Calculated properties

Calculations on Cr1 Ge6 In14 S28 (P-1, triclinic) with r2SCANh (remark: the magnetic order is undecided) yield a largest atom-resolved magnetic moment of 3.42 μB and a magnetisation μ_0M of 0.04 T.

With r2SCAN meta-GGA, we obtain for Au2 Ca5 Sb1 (I4/mcm, tetragonal) a largest atom-resolved magnetic moment of 0.02 μB, a magnetisation μ_0M of 0.02 T and an absolute value of the spin polarization at E_F of 18 %.